DFT results

According to r2SCAN meta-GGA, orthorhombic VMgLiO4 in Cmcm, no. 63 (on the r2SCAN+D4 structure) has an optical dielectric constant of 3.42. At the r2SCAN meta-GGA level, galena (PbS) in Fm-3m (on the r2SCAN+D4 structure) shows an optical dielectric constant of 14.2. Experimentally, PbS (Fm-3m) has an electronic permittivity of 17.2 (298 K).